Compound; Space group; Case; experiment; Method; Theoretical band gap [eV]
tetragonal CaAuSi3; I4mm, no. 107; -; -; LDA; 0.00
trigonal ordered Nb0.5Ta0.5SiC2; P3m1, no. 156; -2.4% uniaxial strain along [11-20]; -; HSEsol; 0.00
trigonal SrMgCu2Ga2; P-3m1, no. 164; on the lattice of SrMgAu2Ga2; -; HSE06; 0.00
Sc2Ir3Ga; R-3m; -; -; r²SCAN+rVV10; 0.00
Au2CdSiS4; Pmn21; -; -; DD-PBE0+SOC; 2.34
Rb5AuO2Te; P4/mmm; -; -; r²SCAN+D3(BJ); 1.42
tetragonal MgTaCu2; P4/mmm, no. 123; on the lattice of MgTaRu2; -; HSE06; 0.00
Sr2Hf3S8; C2/m; at 2 GPa; -; HLE16; 1.96
triclinic Sc3In3Sn2GeAl3; P-1, no. 2; -; -; r2SCAN; 0.00
orthorhombic ordered ScZn0.5Cd0.5Sn; Amm2, no. 38; -; -; PBEsol; 0.00
VInF3; Pm-3m; -; -; evGW@r²SCAN; 3.43
rhombohedral TiAs2S6; R3, no. 146; -0.75% biaxial strain in the (0001) plane; -; LDA; 1.21
triclinic InPO2S2; P1, no. 1; -; -; DD-RSH-CAM; 4.69
trigonal AgAlS2; P3m1, no. 156; -3% biaxial strain in the (0001) plane; unstrained AgAlS2 (chalcopyrite, I-42d): band gap = 3.13 eV; MVS; 2.41
tetragonal CdGeN2; I-42d, no. 122; -; -; r2SCAN; 1.23
cubic LaPt3; Pm-3m, no. 221; -; -; HSE06; 0.00
orthorhombic B5As2Sb3; Imm2, no. 44; -; -; HSE06; 1.25
tetragonal K2TiBr4Cl2; I4/mmm, no. 139; -; -; HSE12s; 2.78
tetragonal Ga4SnSb2Te; I-42m, no. 121; -; -; HSE06; 0.66
rhombohedral ordered CaHg0.5Zn0.5S2; R3m, no. 160; -; -; evGW0@r²SCAN; 2.18
monoclinic Sr2HgO2Br2; C2/m, no. 12; -; -; r2SCAN; 3.83
monoclinic PdSe2; P21/c, no. 14; at 2 GPa; PdSe2 (distorted pyrite-type orthorhombic, Pbca) at ambient pressure: band gap = 0.4 eV; HSE06; 0.00
hexagonal WNi3; P63/mmc, no. 194; -; -; r²SCAN-L; 0.00
RbPtO6I; P312; -; -; HSE06; 3.87